According to DFT-r2SCAN, barium palladium phosphide (BaPd₂P₂) (I4/mmm, no. 139) has a heat of formation of -0.84 eV/atom.
At the DFT-r2SCAN level, yttrium nickel silicide (YNiSi) (P6̄m2, no. 187) (remark: doubtful: it relaxed to a cell whose proportions differ from the given one's by over 8%) shows a V/N of 18.2 Å^3/atom.
According to DFT-PBEsol, lithium tin bromide (LiSn₂Br₅) (P1, no. 1) has a V/N of 31.8 Å^3/atom.
At the PET-OMAD-S (machine-learned potential) level, tantalum niobium carbide (Ta₂Nb₄C₃) (P3̄m1, no. 164) shows a G_VRH of 77.07 GPa, an E_Hill of 205.1 GPa, a C11 of 370.5 GPa, a C12 of 107.4 GPa, a C13 of 127.1 GPa and a C33 of 354.1 GPa.
At the DFT-HSE06 level, AuRb₃SSe (R3c, no. 161) shows a calculated direct gap E_g,dir of 3.066 eV.
At the DFT-PBEsol level, Mg₄IrPtIn₂ intermetallic (P6̄m2, no. 187) (remark: without LO-TO splitting) shows an ω_max(Γ) of 307 1/cm.
At the DFT-r2SCAN level, ErNbAl₄ intermetallic (F4̄3m, no. 216) shows a heat of formation of -0.51 eV/atom.
At the DD-PBE0+SOC level, barium lead sulfide (BaPbS₂) (Pm, no. 6) (with the lattice vectors of BaSnS₂) shows a calculated direct gap E_g,dir of 1.576 eV.
At the DFT-HSE06 level, FeMn₄ intermetallic (I4/m, no. 87) (remark: not the ground state; doubtful) shows a lowest ω_opt(Γ) (< 0 if imaginary) of 223.9 1/cm.
According to vdW-DF, calcium nitride (CaN₆) (P2₁/m, no. 11) has a V/N of 14.2 Å^3/atom.
At the DFT-HSE06 level, V₂Ru intermetallic (C2/m, no. 12) shows a DOS near E_F (about ±0.4 eV) of 0.544 states/eV per atom.
At the DFT-HSE06 level, GePSbZn (Cm, no. 8) shows a calculated E_gap of 0.42 eV.